Simulation summary

* Cu2RbS3 (001) surface (space group C2/m): r²SCAN surface energy per unit area 0.1 J m-2